First-principles data

| crystal | space group | case | theory | result |
|---|---|---|---|---|
| Au2Ti | I4/mmm, tetragonal | silver substitutional on gold, 1 in 18 | r2SCAN | near-Fermi-level density of states (DOS, window half-width ≈ 0.4 eV) 0.511 states/eV per atom; spin polarization near the Fermi level 42.17 %; total magnetic moment per cell 5.066 μ_B; maximum atom-resolved spin moment 0.498 μ_B |
| La4PdNi | P4/mcc | (101) surface, 4.7 Å film | r2SCAN | E_vac − E_F 2.70 eV |
| (100)-oriented NiPt2 surface | I4/mmm, tetragonal | 6.8 Å film | N12 | E_vac − E_F 4.63 eV |
| ZnRh4Hf2Sc | R-3m, rhombohedral | - | rev-vdW-DF2 | near-Fermi-level density of states (DOS, window half-width ≈ 0.4 eV) 0.561 states/eV per atom |